Formula, Space group, Case, Method, Remark, Result
quartz (SiO2), "P3221, no. 154", "germanium–hydrogen complex (Ge_Si–H_i), charge 0, spin 1/2, about C1 symmetry, nucleus: O with 1 Si at 1.60 Å and 1 Ge at 1.74 Å, 1.74 Å from the atom with the most spin", HSE06 hybrid DFT, this charge is never the stable one, isotropic ¹⁷O hyperfine coupling a -86.3 MHz; axial ¹⁷O hyperfine coupling b (A∥ = a + 2b) -15.4 MHz; quadrupole coupling eQVzz/h of ¹⁷O -6.58 MHz; field-gradient asymmetry η 0.19; net spin on the atom (in its Voronoi cell) 0.090 electrons; net s spin on the atom (in its PAW sphere) 0.010 electrons
m-HfO2, -, "silicon–hydrogen complex (Si_Hf–H_i), charge 0, spin 1/2, about C1 symmetry, nucleus: O with 1 Si at 1.64 Å and 2 Hf at 2.11 to 2.21 Å, 1.64 Å from the atom with the most spin", r2SCAN on HSE06 geometries, this charge is never the stable one; in a test radical the isotropic part was over 25% off the all-electron value, isotropic ¹⁷O hyperfine coupling a -45.6 MHz; axial ¹⁷O hyperfine coupling b (A∥ = a + 2b) -8.52 MHz
sapphire (Al2O3), -, "copper substitutional on aluminum (Cu_Al), charge +1, spin 1/2, about C1 symmetry, nucleus: O with 3 Al at 1.85 to 1.97 Å and 1 Cu at 1.94 Å, 1.94 Å from the atom with the most spin", HSE06 hybrid DFT, -, isotropic ¹⁷O hyperfine coupling a -44.2 MHz; axial ¹⁷O hyperfine coupling b (A∥ = a + 2b) -27.3 MHz; quadrupole coupling eQVzz/h of ¹⁷O -5.29 MHz; field-gradient asymmetry η 0.60; net spin on the atom (in its Voronoi cell) 0.155 electrons; net s spin on the atom (in its PAW sphere) 0.006 electrons